Calculated properties

## cubic Mg₂C in Fm-3m, cubic
the study of doping limits (r²SCAN, against HSE06's band edges) results
n-type Fermi-level pinning position below the conduction band edge: -0.053 eV
p-type doping limit above the VBM: 0.19 eV

## Hf2TiO6 in P42/mnm
the study of doping limits (r²SCAN, against HSE06's band edges) results
n-type Fermi-level pinning position below the conduction band edge: 0.09 eV
p-type doping limit above the VBM: 1.26 eV

## monoclinic BaSb₂Se₄ in P2₁/c, monoclinic
the study of doping limits (r²SCAN+rVV10, against HSE06's band edges) results
n-type Fermi-level pinning position below the conduction band edge: 0.47 eV
p-type doping limit above the VBM: -0.06 eV
lower of the n-type and p-type doping limits: -0.06 eV

## Cu3NbSe2S2 in Cmm2
the study of doping limits (r²SCAN, against HSE06's band edges) results
n-type Fermi-level pinning position below the conduction band edge: 0.50 eV
p-type doping limit above the VBM: -0.30 eV
max(n-type doping limit below CBM, p-type doping limit above VBM): 0.50 eV

## orthorhombic CaHfO₃
the study of doping limits (r²SCAN, against HSE06's band edges) results
n-type Fermi-level pinning position below the conduction band edge: 0.51 eV
p-type doping limit above the VBM: 1.47 eV
lower of the n-type and p-type doping limits: 0.51 eV

## alpha-Zn2V2O7 in C2/c
the study of doping limits (r²SCAN, against HSE06's band edges) results
n-type Fermi-level pinning position below the conduction band edge: -0.03 eV
p-type doping limit above the VBM: 1.47 eV

## rhombohedral Ba₂SrTeO₆ in R-3, rhombohedral
the study of doping limits (r²SCAN, against HSE06's band edges) results
n-type Fermi-level pinning position below the conduction band edge: 1.51 eV
p-type doping limit above the VBM: 1.04 eV

## tetragonal SrAl₂Te₄ in P4/nbm, tetragonal
the study of doping limits (r²SCAN, against HSE06's band edges) results
n-type Fermi-level pinning position below the conduction band edge: 0.08 eV
p-type doping limit above the VBM: 0.21 eV
lower of the n-type and p-type doping limits: 0.08 eV

## monoclinic CsSbS₂ in P2₁/c, monoclinic
the study of doping limits (r²SCAN+rVV10, against HSE06's band edges) results
n-type Fermi-level pinning position below the conduction band edge: 0.66 eV

## orthorhombic Tm₂TiO₅ in Cmcm, orthorhombic
the study of doping limits (r²SCAN, against HSE06's band edges) results
n-type Fermi-level pinning position below the conduction band edge: 0.65 eV
p-type doping limit above the VBM: 1.80 eV

## orthorhombic Sm₃GaS₆ in Cmc2₁, orthorhombic
the study of doping limits (r²SCAN, against HSE06's band edges) results
n-type Fermi-level pinning position below the conduction band edge: 0.142 eV
p-type doping limit above the VBM: 0.34 eV

## monoclinic Al₄(P₂S₆)₃ in C2, monoclinic
the study of doping limits (r²SCAN+rVV10, against HSE06's band edges) results
n-type Fermi-level pinning position below the conduction band edge: 1.09 eV
p-type doping limit above the VBM: 0.48 eV
lower of the n-type and p-type doping limits: 0.48 eV

## Cu2HgSnS4 in I-42m
the study of doping limits (r²SCAN, against HSE06's band edges) results
n-type Fermi-level pinning position below the conduction band edge: 0.033 eV
p-type doping limit above the VBM: 0.21 eV

## orthorhombic Lu₂MgSe₄ in Pnma, orthorhombic
the study of doping limits (r²SCAN, against HSE06's band edges) results
n-type Fermi-level pinning position below the conduction band edge: -0.03 eV

## monoclinic CuMgInTe₃ in Cm, monoclinic
the study of doping limits (r²SCAN+rVV10, against HSE06's band edges) results
n-type Fermi-level pinning position below the conduction band edge: 0.51 eV
p-type doping limit above the VBM: 0.24 eV

## scheelite-type SrCrO₄
the study of doping limits (r²SCAN, against HSE06's band edges) results
n-type Fermi-level pinning position below the conduction band edge: -0.64 eV
p-type doping limit above the VBM: 1.74 eV
lower of the n-type and p-type doping limits: -0.64 eV

## orthorhombic CaMgO₂ in Pnma, orthorhombic
the study of doping limits (r²SCAN, against HSE06's band edges) results
n-type Fermi-level pinning position below the conduction band edge: -0.01 eV
p-type doping limit above the VBM: 0.29 eV

## monoclinic LaCuSe₂ in P2₁/c, monoclinic
the study of doping limits (r²SCAN+rVV10, against HSE06's band edges) results
n-type Fermi-level pinning position below the conduction band edge: 0.91 eV
p-type doping limit above the VBM: -0.02 eV
lower of the n-type and p-type doping limits: -0.02 eV

## tetragonal CdBe₄Te₅ in I-4m2, tetragonal
the study of doping limits (r²SCAN, against HSE06's band edges) results
n-type Fermi-level pinning position below the conduction band edge: 1.03 eV

## hexagonal RbSrBO₃ in P6₃/mmc, hexagonal
the study of doping limits (r²SCAN, against HSE06's band edges) results
n-type Fermi-level pinning position below the conduction band edge: 1.75 eV
p-type doping limit above the VBM: 0.73 eV

## rhombohedral GeSb₂Te₄ in R-3m, rhombohedral
the study of doping limits (r²SCAN+rVV10, against HSE06's band edges) results
n-type Fermi-level pinning position below the conduction band edge: 0.49 eV
p-type doping limit above the VBM: -0.03 eV

## tetragonal PbSn₄Te₅ in I4/mmm, tetragonal
the study of doping limits (r²SCAN+rVV10, against HSE06's band edges) results
n-type Fermi-level pinning position below the conduction band edge: 0.333 eV
p-type doping limit above the VBM: -0.85 eV

## monoclinic BiS₂ in C2/m, monoclinic
the study of doping limits (r²SCAN+rVV10, against HSE06's band edges) results
n-type Fermi-level pinning position below the conduction band edge: 0.52 eV

## Sb2Te3 in R-3m
the study of doping limits (r²SCAN+rVV10, against HSE06's band edges) results
n-type Fermi-level pinning position below the conduction band edge: 0.21 eV
p-type doping limit above the VBM: -0.54 eV

## trigonal PrAgZnAs₂ in P3m1, trigonal
the study of doping limits (r²SCAN, against HSE06's band edges) results
n-type Fermi-level pinning position below the conduction band edge: 0.606 eV
p-type doping limit above the VBM: 0.25 eV

## KNH2 in P21/m
the study of doping limits (r²SCAN+rVV10, against HSE06's band edges) results
n-type Fermi-level pinning position below the conduction band edge: -0.01 eV
p-type doping limit above the VBM: 1.67 eV

## monoclinic CuAuGa₂Te₂Se₂ in C2, monoclinic
the study of doping limits (r²SCAN+rVV10, against HSE06's band edges) results
n-type Fermi-level pinning position below the conduction band edge: 0.74 eV
p-type doping limit above the VBM: 0.00 eV

## Ag2Zn(CO3)2 in R-3
the study of doping limits (r²SCAN, against HSE06's band edges) results
n-type Fermi-level pinning position below the conduction band edge: 1.18 eV
p-type doping limit above the VBM: 0.49 eV
lower of the n-type and p-type doping limits: 0.49 eV

## Cu2CdGeTeS3 in Cm
the study of doping limits (r²SCAN, against HSE06's band edges) results
n-type Fermi-level pinning position below the conduction band edge: 0.45 eV
p-type doping limit above the VBM: 0.14 eV
max(n-type doping limit below CBM, p-type doping limit above VBM): 0.45 eV

## Ca6PbO8 in Fm-3m
the study of doping limits (r²SCAN, against HSE06's band edges) results
n-type Fermi-level pinning position below the conduction band edge: 0.38 eV
p-type doping limit above the VBM: 1.94 eV

## cubic Y₂Si₂O₇ in Fd-3m, cubic
the study of doping limits (r²SCAN, against HSE06's band edges) results
n-type Fermi-level pinning position below the conduction band edge: 2.051 eV
p-type doping limit above the VBM: 1.50 eV

## orthorhombic Mg₂SnGeN₄ in Pmn2₁, orthorhombic
the study of doping limits (r²SCAN, against HSE06's band edges) results
n-type Fermi-level pinning position below the conduction band edge: -0.08 eV
p-type doping limit above the VBM: 1.14 eV